Calculated properties

| crystal | symmetry | system | theory | remark | result |
|---|---|---|---|---|---|
| Ti6N7 | Cm | - | revTPSS | - | volume 10.0 Å³ per atom |
| BaNiO2 | Pnma | - | the study of doping limits (r2SCAN+rVV10, against HSE06's band edges) | - | n-type doping limit below the conduction-band bottom 0.93 eV |
| Ra2P2S6 | R-3m | (10-17) surface | r2SCAN+rVV10 | perhaps lowered by a distortion | surface energy 0.34 J/m² |
| SrAl2ThO6 | P4/mmm | - | DD-RSH-CAM with spin-orbit coupling | - | calculated band gap 6.55 eV |
| ZnScInSnO6 | R3 | - | r²SCAN | - | density 6.21 g/cm³; energy above competing phases 47 meV/atom; cohesive energy 5.09 eV/atom |
| Cu3O2(O2) | P-1 | - | r2SCAN+U+rVV10 | - | density 6.25 g/cm³ |
| Ag3Al5S9 | Cc | - | r2SCAN+rVV10 | - | density 3.44 g/cm³; energy above competing phases 61 meV/atom; cohesive energy 4.23 eV/atom |
| NiAs-type NbS | P63/mmc | (10-10) surface | r²SCAN | - | work function 4.07 eV |
| BiWSbO6 | C2 | - | r²SCAN | - | magnetic moment 0.00 μB per atom |
| TlY(C2O4)2·4H2O | I4_1/a | - | r²SCAN | - | hole self-trapping energy 1.22 eV; depth of the self-trapped hole's level 2.91 eV |
| Li2Y2Zr5N8 | P-3m1 | - | r²SCAN | - | volume 12.1 Å³ per atom |
| K3LiMo3Se5 | P-1 | - | HSE | - | calculated band gap 1.17 eV |